{"compound": "elementary step CCC(C)O* + * → CCCC* + O* on Ru(101̄1)", "method": "harmonic transition-state theory on optB88-vdW//rev-vdW-DF2", "remark": "the same calculation in rev-vdW-DF2 missed its lab check on barriers", "log10 of the rate constant of the forward reaction in s⁻¹ at 200 °C": -0.3, "log10 of the rate constant of the forward reaction in s⁻¹ at 300 °C": 1.9, "log10 of the rate constant of the forward reaction in s⁻¹ at 400 °C": 3.4, "log10 kb (s⁻¹ per site, unit coverages) at 300 °C": -2.2}
{"compound": "Zn(C₂H₅)(a) + MoO₂I₂(a) → Zn(C₂H₅)I(a) + MoO₂I(a) on a Mo(110) surface", "method": "harmonic transition-state theory on RPBE//rev-vdW-DF2", "remark": "close to its periodic image, so may depend on the cell's size; no saddle, and the path may rise further; a reactant or product has no intact minimum", "log₁₀(k1/s⁻¹), forward step, per site with θ = 1 for each adsorbed reactant, T = 200 °C": 2.9, "log₁₀(k1/s⁻¹), forward step, per site with θ = 1 for each adsorbed reactant, T = 300 °C": 4.5, "log₁₀(k1/s⁻¹), forward step, per site with θ = 1 for each adsorbed reactant, T = 400 °C": 5.6}
{"compound": "the reaction Rh(cyclo[CCH2CH2CHCHCH2CH2CH])(Cp)* → Rh(Cp)* + cyclo[CCH2CH2CHCHCH2CH2CH]* on Rh(211)", "method": "harmonic transition-state theory on optB88-vdW//rev-vdW-DF2", "remark": "the same calculation in rev-vdW-DF2 missed its lab check on barriers; the barrier may be far too high, as the path may not begin at the reactant's lowest pose; only an estimate, as no saddle converged", "log10 of the rate constant of the forward reaction in s⁻¹ at 200 °C": -1.6, "log10 of the rate constant of the forward reaction in s⁻¹ at 300 °C": 0.9, "log10 of the rate constant of the forward reaction in s⁻¹ at 400 °C": 2.6, "log10 kb (s⁻¹ per site, unit coverages) at 300 °C": -0.6}
{"compound": "decomposition of adsorbed Ir(cyclo[CCHCHCHCH])(1,5-cyclooctadiene) to adsorbed Ir(1,5-cyclooctadiene) and adsorbed cyclo[CCHCHCHCH] on the (111) surface of iridium", "system": "cod: 1,5-cyclooctadiene", "method": "harmonic transition-state theory on rev-vdW-DF2", "remark": "this method missed its lab check on barriers; the saddle has no imaginary mode on a rigid slab", "log10 of the rate constant of the forward reaction in s⁻¹ at 200 °C": 6.7, "log10 of the rate constant of the forward reaction in s⁻¹ at 300 °C": 7.9, "log10 of the rate constant of the forward reaction in s⁻¹ at 400 °C": 8.7, "log10 kb (s⁻¹ per site, unit coverages) at 300 °C": 11.5}